Task: estimate the PBEsol result for the (110) surface of Nb2CrMn (Fm-3m) (4.3 Å film).
Answer: density of states within about 0.2 eV of the Fermi level 1.191 states/eV per atom, spin polarisation near the Fermi level -17.81 % and largest spin moment on one atom 1.693 μB

Task: estimate the r2SCAN result for antimony on the bismuth site (Sb_Bi) in trigonal Cs₃Bi₂Cl₉ (P321, trigonal) (1 in 4) (remark: doubtful).
Answer: substitution energy 0.50 eV